Simulation summary

O6PbRuTe in P312, neutral Li interstitial, supercell of 27 atoms by DFT-LDA -> net spin moment of the cell 5.004 μB, largest spin moment on one atom 1.181 μB
N5Zr4 in C2/m by HSEsol -> density of states within about 0.2 eV of the Fermi level 0.180 states/eV per atom